When hexagonal Be (0001) on a cubic ZnS (100) substrate, coincidence cell 2 is calculated with r2SCAN+rVV10, the shortest interatomic distance across the interface is 2.01 Å and the interface dipole (ID) is -0.865 eV. When In0.25Ga0.75As0.0625Sb0.9375/AlAs0.25Sb0.75 on GaSb(001) is calculated with HSE06 + SOC, the conduction band offset ΔE_c (positive if lower in In0.25Ga0.75As0.0625Sb0.9375) is 0.442 eV, the valence band offset ΔE_v (positive if lower in AlAs0.25Sb0.75) is 0.593 eV, the calculated band gap of In0.25Ga0.75As0.0625Sb0.9375 is 0.345 eV and the calculated band gap of AlAs0.25Sb0.75 is 1.38 eV. When fcc Au (111) on a bcc W (110) substrate, coincidence cell 4 is calculated with r2SCAN+rVV10, the W_sep is 3.99 J m-2, the shortest interatomic distance across the interface is 2.74 Å and the contact potential V_c is 0.156 eV. We ran r2SCAN+rVV10 with HSE06 band edges on monolayer PtTe2 on TiS2 (remark: this method failed a lab check: a barrier's change between two contacts, against spectra) and found that its Schottky barrier Φ_n is 1.02 eV and its Schottky barrier Φ_p is -0.371 eV. We ran r2SCAN+rVV10 on cubic ZrO2 (111) on a monoclinic HgCdO2 (100) substrate and found that its W_sep is 1.54 J m-2, its shortest interatomic distance across the interface is 2.17 Å and its interface dipole (ID) is 0.758 eV. We ran r2SCAN+rVV10 on a ZrS2/PtSeTe heterobilayer (remark: unreliable, as it has next to no gap) and found that its areal binding energy is 14.8 meV/Å^2, its d_int is 3.50 Å and its interfacial dipole shift is 0.347 eV. We ran r2SCAN on BiMg9In15Sn7N32 in Cm and found that its magnetization M is 0.00 μ_B/atom. When R-3c Fe2O3(01-12) on P3121 GeO2(10-10) is calculated with r2SCAN+rVV10, the shortest interatomic distance across the interface is 1.75 Å and the interface dipole (ID) is -0.970 eV.